Computed values

Crystal & Space group & Method & Result & experiment \\
\hline
Ca$_5$CuZn$_4$ & P4/mmm & r2SCAN meta-GGA & mean Bader basin volume (Ca) 15.3 Å³; mean Bader basin volume (Cu) 31.1 Å³; mean Bader basin volume (Zn) 32.9 Å³ & - \\
CaGe3Se4 & Pm & r2SCAN meta-GGA & nearest neighbours (Ge–Se) 2.57 Å; nearest neighbours (Ca–Se) 2.91 Å & - \\
Ti$_2$Co$_2$In & Cmmm & r2SCAN meta-GGA & net moment 0.0 μB/atom & - \\
RbNaTiBr6 & P312 & r2SCAN+rVV10 & mean electron mass 9.50 m_e & - \\
Au$_8$ZnIn$_2$ & Immm & r2SCAN meta-GGA & interband ε2 (3 eV) 5.7; interband ε2 (5 eV) 4.6 & - \\
Hf$_4$InSn & Cmmm & r2SCAN meta-GGA & states at the Fermi level per eV per atom of its element (Hf 5d) 0.88; states at the Fermi level per eV per atom of its element (In 5s) 0.10; states at the Fermi level per eV per atom of its element (In 5p) 0.34; states at the Fermi level per eV per atom of its element (Sn 5s) 0.070; states at the Fermi level per eV per atom of its element (Sn 5p) 0.16 & - \\
LaBiCu$_2$O$_2$S$_2$ & P4mm & r2SCAN meta-GGA & mean electron mass 0.31 m_e & - \\
BaCo$_2$(PO$_4$)$_2$ & P2$_1$/c & r2SCAN+U & Neel temperature 9.2 K; mean field temperature 22 K; Curie Weiss temperature -25 K & BaCo2(PO4)2 (trigonal BaMg2(AsO4)2 type, R-3): Néel temperature = 7 K (polycrystal, collinear antiferromagnetic structure, k = [1/2,0,kz], coexisting with helical one) \\